Computed values

Calculations on the gas-phase formation of SiH4 and HF from SiH3F and H2 by protonolysis with ωB97X-D3(BJ) yield a Si–F interatomic distance for the bond that reacts in the first reactant of 1.61 Å, a Mayer bond order of the reacting Si-F bond in the first reactant of 1.06, a Hirshfeld partial charge on the Si atom of the first reactant of 0.43 e, a reactive hydrogen–hydrogen bond length in the second reactant of 0.76 Å and a MBO of the reacting H–H bond in reactant 2 of 1.00.